{"formula": "V2SiSe5", "sg": "P-1", "xc": "r2SCAN+rVV10", "formation energy [eV atom⁻¹]": -0.76}